DFT results

Within TPSS, ordered GeSe₀.₅Te₀.₅ (Cm, no. 8) (remark: doubtful: it includes the strain energy of another functional's geometry) is found to have a configurational energy relative to the ordered R3m structure containing 40% unlike pairs of 6.411 meV per atom.